DFT results

At the r²SCAN level, Ta3InB2 [P63/mmc] shows a ⟨ε_2^inter⟩ (800–2500 nm) of 28.
According to r²SCAN, Y2NiPtC [P4/mmm] has a ⟨ε_2^inter⟩ (800–2500 nm) of 18.
According to r²SCAN, Hf3Rh2C2 [I4/mmm] has a ⟨ε_2^inter⟩ (800–2500 nm) of 21.
At the r²SCAN level, Y6GeAs5 [C2/m] shows a ⟨ε_2^inter⟩ (800–2500 nm) of 15.
At the r²SCAN level, Nb2V2GeSi [P4mm] shows a ⟨ε_2^inter⟩ (800–2500 nm) of 43.
At the r²SCAN level, Ta2WRh9 [P4/mmm] shows a ⟨ε_2^inter⟩ (800–2500 nm) of 34.
At the r²SCAN level, Zr5TaRh6 [C2/m] shows a ⟨ε_2^inter⟩ (800–2500 nm) of 32.
At the r²SCAN level, HfPt6Zn5 [Cmmm] shows a ⟨ε_2^inter⟩ (800–2500 nm) of 29.
According to r²SCAN, Pd3AgZn4 [Pmmm] has a ⟨ε_2^inter⟩ (800–2500 nm) of 23.
At the r²SCAN+rVV10 level, BiSc6Te5 [C2/m] shows a ⟨ε_2^inter⟩ (800–2500 nm) of 5.9.
According to r²SCAN, U2Co3Ge [P63/mmc] has a ⟨ε_2^inter⟩ (800–2500 nm) of 46.
According to r²SCAN, BaMgIr [P4/nmm] has a ⟨ε_2^inter⟩ (800–2500 nm) of 13.